Formula, Symmetry, Theory, V/N [Å³ per atom]
Cr₄AlB₄, "Immm, orthorhombic", DFT (r2SCAN), 9
KHg₄In₆, "P4/mmm, tetragonal", DFT (PBE), 30
Li₂PbMgS₄, "Pmn2₁, orthorhombic", DFT (r2SCAN), 23
lead chloride iodide, "R3̄m, rhombohedral", r2SCAN+rVV10, 36